compound & space group & functional & average distance from Ba to its 7 nearest neighbors [Å] & average distance from Sr to its 7 nearest neighbors [Å] \\
\hline
ordered Ba0.5Sr2.5NiO4 & C2 & HSE06 & 2.728 & 2.650 \\